Computed values

## Al4Se3S (P3m1), cadmium replacing aluminum (site 3 of 4), 1 out of 16
r2SCAN+D3(BJ) results
substitution energy: 1.51 eV

## K3GaO3 (C2/m), Ba substituting for K (6-fold site), 1 in 12
PBE results
remark: doubtful: it includes the strain energy of another functional's geometry
substitution energy: -0.08 eV